First-principles data

With ωB97X-D3(BJ), we obtain for gaseous Ge(CH2SiMe3)Cl3 (name: trichloro(trimethylsilylmethyl)germane) a Ge-C distance (center to ligand) of 1.909 Å, a Ge-Cl distance (center to ligand) of 2.132 Å, a smallest C-Ge-Cl angle of 111 degrees, a largest C-Ge-Cl angle of 114 degrees, a smallest Cl-Ge-Cl angle of 106 degrees and a largest Cl-Ge-Cl angle of 107 degrees.
With PBE0-D3(BJ), we obtain for gaseous GePh4 a Ge-C distance (centre to ligand) of 1.944 Å, an intrinsic atomic orbital charge on the central Ge of 0.92 e and a Bader charge on the central Ge of 1.63 e.
Calculations on gaseous GeMe2Et⁻ (singlet, anion of: ethyldimethylgermanium) with ωB97X-D3(BJ) yield a Ge-C distance (center to ligand) of 2.042 Å and a C-Ge-C angle of 96 degrees.
Calculations on gaseous GeMe(OH)3 with PBE0-D3(BJ) yield a Ge-C distance (centre to ligand) of 1.913 Å, a Ge-O distance (centre to ligand) of 1.769 Å, an intrinsic atomic orbital charge on the central Ge of 1.55 e and a Bader charge on the central Ge of 2.26 e.
With ωB97X-D3(BJ), we obtain for gaseous GeMe3Cl (name: chlorotrimethylgermane) a Ge-C distance (center to ligand) of 1.940 Å, a Ge-Cl distance of 2.178 Å, a C-Ge-C angle of 113 degrees and a C-Ge-Cl angle of 106 degrees.
With ωB97X-D3(BJ), we obtain for gaseous GeMe(NMe2) (name: (dimethylamido)(methyl)germanium) a Ge-C distance (center to ligand) of 1.996 Å, a Ge-N distance of 1.825 Å and a C-Ge-N angle of 100 degrees.
With ωB97X-D3(BJ), we obtain for gaseous GeMeCl2 (name: dichloro(methyl)germanium) a Ge-C distance of 1.957 Å, a Ge-Cl distance (center to ligand) of 2.156 Å, a C-Ge-Cl angle of 108 degrees and a Cl-Ge-Cl angle of 107 degrees.
Calculations on gaseous GeMe(OMe)⁺ (doublet, cation of: methoxo(methyl)germanium) with ωB97X-D3(BJ) yield a Ge-C distance (center to ligand) of 1.977 Å, a Ge-O distance of 1.700 Å and a C-Ge-O angle of 109 degrees.
Calculations on gaseous GeMe3(SiH3)⁺ (doublet, cation of: trimethyl(silyl)germane) with ωB97X-D3(BJ) yield a Ge-C distance (center to ligand) of 1.928 Å, a Ge-Si distance of 2.673 Å, a C-Ge-C angle of 118 degrees and a C-Ge-Si angle of 99 degrees.
With ωB97X-D3(BJ), we obtain for gaseous GeMe(NH2) (name: amido(methyl)germanium) a Ge-C distance of 1.995 Å, a Ge-N distance of 1.818 Å and a C-Ge-N angle of 96 degrees.
With ωB97X-D3(BJ), we obtain for gaseous GeMe2Br⁻ (singlet, anion of: bromodimethylgermanium) a Ge-C distance (center to ligand) of 2.025 Å, a Ge-Br distance of 2.526 Å, a Br-Ge-C angle of 94 degrees and a C-Ge-C angle of 95 degrees.
With ωB97X-D3(BJ), we obtain for gaseous GeMe3(OtBu) (name: (tert-butoxy)trimethylgermane) a Ge-C distance (center to ligand) of 1.950 Å, a Ge-O distance of 1.790 Å, a C-Ge-C angle of 111 degrees, a smallest C-Ge-O angle of 102 degrees and a largest C-Ge-O angle of 113 degrees.
Calculations on gaseous GeMeI2 (name: diiodo(methyl)germanium) with ωB97X-D3(BJ) yield a Ge-C distance of 1.960 Å, a Ge-I distance (center to ligand) of 2.497 Å, a C-Ge-I angle of 108 degrees and a I-Ge-I angle of 109 degrees.
Calculations on gaseous GeMe3(NEt2)⁺ (doublet, cation of: (diethylamino)trimethylgermane) with ωB97X-D3(BJ) yield a Ge-C distance (center to ligand) of 1.933 Å, a Ge-N distance of 1.976 Å, a smallest C-Ge-C angle of 114 degrees, a largest C-Ge-C angle of 116 degrees, a smallest C-Ge-N angle of 102 degrees and a largest C-Ge-N angle of 105 degrees.
Calculations on the homogeneous gas reaction in which GeCl4 and Al(CH3)3 swap ligands to yield GeCl3CH3 and Al(CH3)2Cl with ωB97X-D3(BJ) yield a Ge-C distance (new bond in the first product) of 1.92 Å, a Ge-C Mayer bond order (new bond in the first product) of 1.09, a Hirshfeld charge on the Ge in the first product of 0.43 e, a Al-Cl distance (new bond in the second product) of 2.11 Å, a Al-Cl Mayer bond order (new bond in the second product) of 1.14 and a Hirshfeld charge on the Al in the second product of 0.58 e.
Calculations on gaseous GeMe2I⁺ (singlet, cation of: iododimethylgermanium) with ωB97X-D3(BJ) yield a Ge-C distance (center to ligand) of 1.912 Å, a Ge-I distance of 2.391 Å, a C-Ge-C angle of 125 degrees, a smallest C-Ge-I angle of 117 degrees and a largest C-Ge-I angle of 118 degrees.
Calculations on gaseous GeMeI3⁻ (doublet, anion of: triiodo(methyl)germane) with ωB97X-D3(BJ) yield a Ge-C distance of 1.972 Å, a shortest Ge-I distance (center to ligand) of 2.668 Å, a longest Ge-I distance (center to ligand) of 2.685 Å, a C-Ge-I angle of 98 degrees, a smallest I-Ge-I angle of 117 degrees and a largest I-Ge-I angle of 120 degrees.
With ωB97X-D3(BJ), we obtain for gaseous GeMe3 (name: trimethylgermanium) a Ge-C distance (center to ligand) of 1.964 Å and a C-Ge-C angle of 109 degrees.
Calculations on gaseous GeMe2(NMe2)2 with PBE0-D3(BJ) yield a Ge-C distance (centre to ligand) of 1.948 Å, a Ge-N distance (centre to ligand) of 1.839 Å, an intrinsic atomic orbital charge on the central Ge of 1.19 e and a Bader charge on the central Ge of 1.90 e.
With ωB97X-D3(BJ), we obtain for gaseous GeMe3(NHtBu)⁺ (doublet, cation of: (tert-butylamino)trimethylgermane) a Ge-C distance (center to ligand) of 1.933 Å, a Ge-N distance of 1.986 Å, a smallest C-Ge-C angle of 114 degrees, a largest C-Ge-C angle of 116 degrees, a smallest C-Ge-N angle of 100 degrees and a largest C-Ge-N angle of 106 degrees.
With ωB97X-D3(BJ), we obtain for gaseous GeMe2I (name: iododimethylgermanium) a Ge-C distance (center to ligand) of 1.961 Å, a Ge-I distance of 2.510 Å, a C-Ge-C angle of 111 degrees and a C-Ge-I angle of 107 degrees.
With ωB97X-D3(BJ), we obtain for gaseous GeMeF2 (name: difluoro(methyl)germanium) a Ge-C distance of 1.962 Å, a Ge-F distance (center to ligand) of 1.744 Å, a C-Ge-F angle of 107 degrees and a F-Ge-F angle of 103 degrees.
Calculations on gaseous GeMe3(NEtMe)⁺ (doublet, cation of: (ethylmethylamino)trimethylgermane) with ωB97X-D3(BJ) yield a Ge-C distance (center to ligand) of 1.928 Å, a Ge-N distance of 1.981 Å, a smallest C-Ge-C angle of 115 degrees, a largest C-Ge-C angle of 116 degrees, a smallest C-Ge-N angle of 102 degrees and a largest C-Ge-N angle of 105 degrees.